Computed values

crystal  system  method  remark  result
amorphous indium gallium oxide with an atomic In:Ga ratio of 1:1  O atom (bonded to 2 In and 1 Ga; 2.33 Å from the defect) at an O vacancy (charge +2; the missing O was bonded to 3 In and 1 Ga; nearest metals Ga at 2.0 Å, In at 2.3 Å, In at 2.5 Å, In at 2.7 Å and In at 3.3 Å)  HSE06 on r2SCAN geometries  such values missed their lab check; a learned potential made the glass  ¹⁷O quadrupole coupling constant (C_Q) 6.67 MHz
amorphous phase of In-Ga-Zn-O with 4:2:3 cation stoichiometry  O atom (bonded to 2 In and 1 Zn; 2.98 Å from the defect) at an O vacancy (charge 0; the missing O was bonded to 3 In and 1 Zn; nearest metals In at 1.8 Å, Zn at 1.8 Å, In at 2.5 Å, In at 3.1 Å and Zn at 3.6 Å)  HSE06 on r2SCAN geometries  such values missed their lab check; a learned potential made the glass; the sign means little, as η is near 1  ¹⁷O quadrupole coupling constant (C_Q) 3.37 MHz
amorphous InGaZnO4 of low density (5.53 g/cm³)  O atom (bonded to 1 In, 1 Ga and 1 Zn; 1.62 Å from the defect) at interstitial H (charge +1; as a hydroxyl; nearest metals Zn at 2.5 Å, In at 2.6 Å, In at 2.6 Å, In at 2.7 Å and Ga at 2.9 Å)  LAK on r2SCAN geometries  such values missed their lab check; a learned potential made the glass  ¹⁷O quadrupole coupling constant (C_Q) 4.42 MHz
amorphous phase of In-Ga-Zn-O with 2:1:3 cation stoichiometry  O atom (bonded to 1 In, 1 Ga and 2 Zn; 2.95 Å from the defect) at interstitial H (charge -1; as a hydroxyl; nearest metals Zn at 2.3 Å, Zn at 2.4 Å, Zn at 2.5 Å, In at 2.5 Å and Zn at 2.7 Å)  DFT (r2SCAN)  such values missed their lab check; a learned potential made the glass; it may ionize in a larger cell; metals trap two of the electrons, and in HSE06 such forms are almost never as stable as charge +1; includes a lasting rearrangement of the glass  ¹⁷O quadrupole coupling constant (C_Q) -1.85 MHz; EFG asymmetry parameter η 0.50
amorphous In-Ga-Zn oxide (In:Ga:Zn = 2:1:1)  O atom (bonded to 2 In and 2 Ga at 1.89 to 2.45 Å), defect-free, quenched sample 3  DFT (r2SCAN)  such values missed their lab check; a learned potential made the glass  ¹⁷O quadrupole coupling constant (C_Q) 3.15 MHz; EFG asymmetry parameter η 0.52
amorphous gallium zinc oxide with an atomic Ga:Zn ratio of 1:1  O atom (bonded to 2 Ga and 2 Zn; 3.01 Å from the defect) at an O vacancy holding one H (charge +1; as H on metal; the missing O was bonded to 2 Ga and 2 Zn; nearest metals Zn at 1.8 Å, Zn at 2.0 Å, Ga at 2.5 Å, Zn at 3.0 Å and Ga at 3.0 Å)  DFT (r2SCAN)  such values missed their lab check; a learned potential made the glass  ¹⁷O quadrupole coupling constant (C_Q) 2.83 MHz; EFG asymmetry parameter η 0.31
amorphous Ga2O3  O atom (bonded to 4 Ga at 1.95 to 2.22 Å), defect-free, quenched sample 3  LAK on r2SCAN geometries  such values missed their lab check; a learned potential made the glass  ¹⁷O quadrupole coupling constant (C_Q) 4.39 MHz
amorphous In-Ga-Zn oxide (In:Ga:Zn = 1:3:6)  O atom (bonded to 1 In and 2 Ga; 3.32 Å from the defect) at interstitial H (charge +1; as a hydroxyl; nearest metals Ga at 2.3 Å, Zn at 2.5 Å, In at 2.6 Å, In at 2.9 Å and Ga at 2.9 Å)  DFT (r2SCAN)  such values missed their lab check; a learned potential made the glass  ¹⁷O quadrupole coupling constant (C_Q) 5.15 MHz; EFG asymmetry parameter η 0.67
amorphous indium zinc oxide with an atomic In:Zn ratio of 1:3  O atom (bonded to 1 In and 3 Zn at 1.89 to 2.15 Å), quenched sample no. 4, free of defects  LAK on r2SCAN geometries  such values missed their lab check; a learned potential made the glass  ¹⁷O quadrupole coupling constant (C_Q) -1.57 MHz
amorphous In-Ga-Zn oxide (In:Ga:Zn = 1:1:2)  O atom (bonded to 2 Ga and 1 Zn; 3.90 Å from the defect) at interstitial H (charge +1; as a hydroxyl; nearest metals Ga at 2.3 Å, Zn at 2.4 Å, Zn at 2.5 Å, Zn at 2.6 Å and In at 3.1 Å)  LAK on r2SCAN geometries  such values missed their lab check; a learned potential made the glass; the sign means little, as η is near 1  ¹⁷O quadrupole coupling constant (C_Q) 3.54 MHz
amorphous phase of In-Ga-Zn-O with 3:1:2 cation stoichiometry  O atom (bonded to 3 In and 1 Zn at 2.01 to 2.23 Å), quenched sample no. 4, free of defects  HSE06 on r2SCAN geometries  such values missed their lab check; a learned potential made the glass  ¹⁷O quadrupole coupling constant (C_Q) -1.73 MHz
amorphous In-Ga-Zn oxide (In:Ga:Zn = 2:2:1)  O atom (bonded to 1 In, 1 Ga and 1 Zn at 1.81 to 2.04 Å), defect-free, quenched sample 5  DFT (r2SCAN)  such values missed their lab check; a learned potential made the glass  ¹⁷O quadrupole coupling constant (C_Q) 6.31 MHz; EFG asymmetry parameter η 0.37